compound, space group, system, functional, remark, result
InGaZnO4 in the amorphous phase, -, "O atom (bonded to 2 Ga and 1 Zn; to 2 Ga and 2 Zn without the defect; 2.24 Å from the defect) at an O vacancy (charge +2; the missing O was bonded to 2 Ga and 1 Zn; nearest metals Zn at 1.8 Å, Ga at 2.2 Å, Ga at 2.3 Å, Zn at 2.9 Å and Zn at 3.4 Å)", r²SCAN, "not checked against measurements; a learned potential made the glass; without the cell's charged background, about 0.2 eV higher per unit of positive charge; with the core hole its sign may differ", initial-state O 1s binding energy relative to the average for oxygen in the defect-free film 0.51 eV; defect-induced initial-state shift in the O 1s binding energy of the same atom -0.10 eV
clean Ru(0001), -, "reaction H2O → OH* + H* (dissociative adsorption), surface supercell of 1.01 nm²", r2SCAN+rVV10, -, TS bond length of the H–O bond that is cleaved 1.44 angstrom; lower bound on ν_imag at the transition state 1194 cm-1
amorphous InGaZnO_x (In/Ga/Zn molar ratio 1/3/6), -, "Zn atom (bonded to 4 O at 1.97 to 2.06 Å), pristine, quenched model 1", r2SCAN with semicore states, such values missed their lab check; a learned potential made the glass, ⁶⁷Zn quadrupole coupling constant (C_Q) 23.9 MHz
gaseous TiPhCl3, -, name: trichloro(phenyl)titanium, ωB97M-V without VV10//ωB97X-D3(BJ), -, electric dipole moment 2.91 D
Ru(0001)/w-AlN(0001)/Ru(0001) junction in short circuit, -, "10 cation planes thick, hcp Ru strained to fit the film, abrupt single-domain model", LDA on r2SCAN+rVV10 geometries, not checked against measurements; sensitive to the k-mesh, out-of-plane electric field in the film (negative when opposite to the polarization) 0.8 MV/cm
gas-phase dissociative ionization e⁻ + Ni(C2Me2)(CO)3 → Ni(C2Me2)(CO)2⁺ + CO + 2 e⁻, -, C2Me2: 2-butyne, B2GP-PLYP-D3(BJ)//ωB97X-D3(BJ), not checked against measurements; the double hybrid and the other functionals disagree, thermochemical threshold at 0 K 9.83 eV
POF3 on the (110) surface of molybdenum, -, -, detailed balance with unit sticking on r2SCAN+rVV10//rev-vdW-DF2, the same calculation in rev-vdW-DF2 missed its lab check on binding energies, log10 of the thermal desorption rate constant k_des in s⁻¹ at 200 °C -3.4; log10 of the thermal desorption rate constant k_des in s⁻¹ at 300 °C 0.0; log10 of the thermal desorption rate constant k_des in s⁻¹ at 400 °C 2.4
SiF2N(CH3)2* → N(CH3)2* + SiF2* on Si-terminated CoSi2(111), -, -, RPBE//rev-vdW-DF2, -, forward activation barrier from the adsorbed reactant 0.92 eV
monoclinic (P21/c) HfO2 with Yb on 6.25% of the cation sites and compensating vacancies on 1.56% of the O sites, -, "stress-free, one quasi-random Hf30Yb2O63 cell", LDA, not checked against measurements, "energy difference from the polar Pca2_1 phase, E − E(Pca2_1) -42.1 meV per formula unit"
IrAl, Pm-3m, "random vacancies on the Ir sublattice, c = 2.8/100 per lattice site, or 6% relative to Ir sites only, static ions, directional average", LDA + Kubo-Greenwood on PBEsol geometries, "not checked against measurements; over 15% unsure, as the sampled cells differ; the extrapolation to zero broadening is over 20% unsure; spin-orbit coupling, which is left out, would probably raise it", residual (zero-temperature) resistivity 23.6 μΩ cm; residual resistivity per unit defect concentration 8.3 μΩ cm per % of sites
two-atom system of uncharged P and S in free space, -, "lowest-energy state found, separate α and β spatial orbitals", scalar-relativistic r2SCAN, -, number of excess majority-spin electrons at a distance of 0.9 Å 1; number of excess majority-spin electrons at a distance of 1 Å 1; number of excess majority-spin electrons at a distance of 1.1 Å 1; number of excess majority-spin electrons at a distance of 1.2 Å 1; number of excess majority-spin electrons at a distance of 1.3 Å 1; number of excess majority-spin electrons at a distance of 1.4 Å 1
amorphous InGaZnO_x (In/Ga/Zn molar ratio 1/1/2), -, "O atom (bonded to 1 In and 3 Zn; 3.07 Å from the defect) at an O vacancy (charge 0; the missing O was bonded to 1 In and 2 Ga; nearest metals Ga at 1.5 Å, Ga at 1.6 Å, In at 2.3 Å, Zn at 3.1 Å and Ga at 3.4 Å)", HSE06 on r2SCAN geometries, such values missed their lab check; a learned potential made the glass, oxygen-17 quadrupolar coupling C_Q -2.21 MHz
Sc-substituted polar orthorhombic ZrO2 with Sc on 6.25% of cation sites and 1.56% of the O sites vacant to compensate it, -, "uniform switching with polar-spacer interchange, (001) film, ε_biax = -1%, one quasirandom Zr30Sc2O63 cell", GGA-PBEsol, the same calculation in r2SCAN+rVV10 missed its lab check; real films switch at far lower fields, "intrinsic coercive field from the maximum slope of the switching path, forward 8.0 MV/cm; ideal coercive field from the steepest point of the switching energy profile, backward 6.7 MV/cm"
outward hopping of atomic oxygen at Si-terminated tetragonal WSi2(112), -, "O adlayer at 9.7 at./nm² (8 at./cell), only the most weakly held atom starting below the surface, from its energetically preferred site within a depth of 2.15 Å to its preferred surface site", RPBE on rescaled rev-vdW-DF2 geometries, "not checked against measurements; the layer reconstructs the surface, and other reconstructions may be lower; metastable, as a structure with another adatom moved lies lower", overall barrier height excluding zero-point energy 0.17 eV
amorphous In-Ga-Zn oxide (In:Ga:Zn = 5:1:3), -, "O atom (bonded to 3 In and 1 Zn; 3.47 Å from the defect) at an O vacancy holding two H (charge +2; as one H on metal and a hydroxyl; the missing O was bonded to 3 In and 1 Zn; nearest metals In at 2.1 Å, In at 2.1 Å, In at 2.6 Å, Zn at 2.7 Å and In at 3.6 Å)", r²SCAN, "not checked against measurements; a learned potential made the glass; includes a lasting rearrangement of the glass; without the cell's charged background, about 0.2 eV higher per unit of positive charge; with the core hole its sign may differ", initial-state O 1s binding energy relative to the average for oxygen in the defect-free film 0.41 eV; defect-induced initial-state shift in the O 1s binding energy of the same atom 0.32 eV
"Si0.5Ge0.5(100)-(2×1), with one H on each dimer atom versus amorphous Al2O3 with 7.2 OH per nm²", -, "initial uptake of SiH2Cl2 with no inhibitor, partial pressure of the precursor: 10 Pa", transition-state theory on rev-vdW-DF2//r2SCAN+rVV10 (no better than guessing on published processes), "this method missed its lab check on sticking probabilities; first steps on ideal surfaces, not a film's selectivity; one patch of a glass that a learned potential made; the limits are for a further step that takes 1 s or no time; the slab has a lower form; this approach missed its lab check on selectivity; uptake on Al2O3 may be too high", lower limit of [log10 R_uptake(H-terminated SiGe) − log10 R_uptake(Al2O3)] at 400 °C -12.8; lower limit of [log10 R_uptake(H-terminated SiGe) − log10 R_uptake(Al2O3)] at 500 °C -11.1; lower limit of [log10 R_uptake(H-terminated SiGe) − log10 R_uptake(Al2O3)] at 600 °C -9.7; upper limit of log10(uptake rate on H-terminated SiGe / uptake rate on Al2O3) at 400 °C -10.4; upper limit of log10(uptake rate on H-terminated SiGe / uptake rate on Al2O3) at 500 °C -8.9; upper limit of log10(uptake rate on H-terminated SiGe / uptake rate on Al2O3) at 600 °C -7.8
gas-phase formation of Ti(SiHCl2)I3 and HI from TiI4 and SiH2Cl2 by silylation, -, -, ωB97X-D3(BJ), -, Ti–Si internuclear separation for the new bond in the first-listed product 2.49 angstrom; Mayer bond order (MBO) of the newly formed Ti–Si bond in the first product 0.91; Ti Hirshfeld charge (first product) 0.18 e; r_H–I (new bond in product 2) 1.61 angstrom; Mayer's bond order for the new hydrogen-iodine bond in the second-listed product 0.99
TiO2 in the rutile structure with Si occupying 1 of the Ti sites in 8 formula units, -, "(110) film clamped to the lattice of SnO2, space group P1, the ideal rutile cell's axes a ≤ b, single domain at 0 K and fixed strain", LDA, "the same calculation in r2SCAN+rVV10 missed its lab check; for one orientation of the dopants; the cell is polar, so this may be a frozen ferroelectric's response; undoped rutile TiO2 comes out much too soft", out-of-plane dielectric constant between fields of ±1 MV/cm 34.7; induced polarization along the film normal at E = 1 MV/cm (stiffer bias polarity) 2.96 μC cm⁻²; out-of-plane energy storage density at 1 MV/cm (stiffer polarity) 1.47 J/cm³
water attack facilitated by H2SO4(aq) on the SiN_x model cluster SiF3-NHSiH3 with rupture of the Si–N bond, -, "3 additional explicit water molecules, 1 M preassociated etchant, associative pathway", LC-ωPBE-D3(BJ)/SMD//B3LYP-D4, this method missed its lab check, "relative Gibbs energy of intermediate 3 (adduct, 25 °C, separated reactants = 0) -33.3 kJ/mol; ΔG of adduct intermediate IM4 with respect to the separate reactants at 25 °C -17.3 kJ/mol; Gibbs energy of the fifth transition state relative to the separated reactants (Si-O breaks and H transfer, 25 °C) 8.0 kJ/mol; ΔG of the fifth intermediate (adduct) vs. separated reactants at 25 °C -18.0 kJ/mol; free energy of the product complex with respect to the isolated reactants at 25 °C -39.3 kJ/mol"
a-Al2O3/a-InGaZnO4 stack, -, model's 4 O atoms bonded to three In in the amorphous InGaZnO4 in a stack, PBEsol on HSE06 geometries, atoms' shifts narrowly missed their lab check; one small model of the interface, "site-averaged O 1s XPS binding energy shift from the mean peak position inside the amorphous InGaZnO4 (initial-state approximation) -0.26 eV; minimum O 1s binding-energy shift in the initial-state approximation, referenced to the mean line inside the amorphous InGaZnO4 layer -0.45 eV; maximum initial-state O 1s core-level shift relative to the mean line inside the amorphous InGaZnO4 -0.08 eV"
molecular O2 at an interstitial site in a-Ga2O3, -, "at a void-edge site hosting molecular O2 (S = 1) at q = 0, neither O coordinated to a metal, EF = EC, O2 gas reference", HSE06 (relaxed in HSE06), "a learned potential made the glass; not checked against measurements, and a related check on crystals missed; without dispersion; one site in one model", charged-state formation energy (q = 0) 0.55 eV; charged-state formation energy (q = -1) -0.64 eV; charged-state formation energy (q = -2) -1.78 eV
fcc Ir(111)/B/fcc Ir(111) junction with 12.1 B atoms per nm², -, "layers listed bottom-up, with close-packed rows aligned and the two leads in twin orientation", r²SCAN, this method missed its lab check; an idealized interface, minimum work of separation 4.54 J m⁻²
"clean (010) face of orthorhombic NiSi (Pnma, shortest axis b)", -, "F atom (bonded to Si of the surface) of reacted CH2F2 (split into CH2F (on Si) and F (on Si)), at a coverage of 0.89/nm²", PBEsol ΔSCF on r2SCAN+rVV10 geometries, "its lab check passed, but had no case like this; the thin slab distorts; the surface is metastable, as it has a lower form; other products may be lower", BE(F 1s) relative to the Fermi edge with single-line experimental calibration 685.12 eV
an isolated pair of neutral Pd and Re atoms, -, "lowest electronic state found, the interaction energy over the bare nuclei's repulsion", scalar-relativistic r2SCAN, "not checked against measurements; lacks spin-orbit coupling, which matters here", screening function at r = 1.8 Å 9.2e-05; screening function at r = 2 Å -4.68e-05; screening function at r = 2.2 Å -0.000107
silicon-I, -, "Ge_Si defect, charge state 0, 1×10²⁰ defects per cm³", r2SCAN + T-matrix and Boltzmann transport, this method missed its lab check, mean inverse phonon lifetime at 1 THz from the defect mass difference alone 0.072 ns⁻¹; mean inverse phonon lifetime at 1.5 THz from the defect mass difference alone 0.43 ns⁻¹; mean inverse phonon lifetime at 2 THz from the defect mass difference alone 1.8 ns⁻¹; mean inverse phonon lifetime at 3 THz from the defect mass difference alone 35 ns⁻¹; mean inverse phonon lifetime at 4 THz from the defect mass difference alone 81 ns⁻¹; mean inverse phonon lifetime at 6 THz from the defect mass difference alone 39 ns⁻¹
a-GaZnO (Ga:Zn = 2:1), -, "O atom (bonded to 2 Ga and 1 Zn at 1.81 to 1.96 Å), pristine, quenched model 1", r²SCAN, such values missed their lab check; a learned potential made the glass, oxygen-17 quadrupolar coupling C_Q 5.21 MHz; ηQ 0.81
amorphous InGaZnO_x (In/Ga/Zn molar ratio 1/3/2), -, "Zn atom (bonded to 4 O; 2.74 Å from the defect) at interstitial H (charge -1; as a hydroxyl; nearest metals Ga at 2.4 Å, Zn at 2.5 Å, Zn at 2.5 Å, Zn at 2.7 Å and Ga at 2.7 Å)", HSE06 on r2SCAN geometries, "such values missed their lab check; a learned potential made the glass; metals trap two of the electrons, and in HSE06 such forms are almost never as stable as charge +1; includes a lasting rearrangement of the glass; the sign means little, as η is near 1", ⁶⁷Zn quadrupole coupling constant (C_Q) 8.6 MHz
copper, Fm-3m, "S interstitial at the 1/2⟨110⟩ edge dislocation, Burgers vector b = 1/2⟨110⟩, ξ = ⟨112⟩, glide on (111), linear defect density of 1 per 8.7 Å", GGA-PBEsol, -, dNN(S) in the bulk 2.07 angstrom; Löwdin partial charge of S in bulk material -0.62 e
SiO2 on (001) silicon (model 3), -, "O vacancy (charge 0; 2.7 Å into the amorphous SiO2 from the interface; nearest its centre are Si at 1.2 Å, Si at 1.5 Å and O at 2.1 Å) in a stack", PBEsol on HSE06 geometries, atoms' shifts narrowly missed their lab check; one small model of the interface, "defect-induced initial-state O 1s binding-energy shift for one atom 3.8 Å from the defect center (higher-valued of 2 site types at that distance) 0.04 eV; change in Si 2p binding energy on introducing the defect (initial-state model, 3-atom average at 3.9 Å from the defect centre) 0.01 eV"
an isolated pair of neutral Si and Pb atoms, -, "lowest electronic state found, classical scattering by the repulsive part of the potential, by centre-of-mass energy", scalar-relativistic ωB97M-V, not checked against measurements, σMT(E = 100 eV) 4.22 Å²; σMT(E = 300 eV) 2.61 Å²; σMT(E = 1000 eV) 1.39 Å²; σMT(E = 3000 eV) 0.698 Å²
gas-phase abstraction Ru(EtCp)2 + OH → Ru(cyclo[C(CHCH3)CHCHCHCH])(EtCp) + H2O, -, -, r2SCAN-D4//ωB97X-D3(BJ), the same calculation in ωB97M-V missed its lab check on transition metals' reaction enthalpies, ΔrH(298 K) -126.9 kJ/mol
intermediate in the aqueous oxidation of the Si-C bond of Si(OSiH3)3-CH3 (a cluster model of a low-k organosilicate) by HO2⁻, -, "3 further explicit waters, etchant at 1 mol/L, multistep oxidation; at this point: adduct", B3LYP-D4/C-PCM, -, silicon–carbon separation along the bond to the leaving group 1.878 angstrom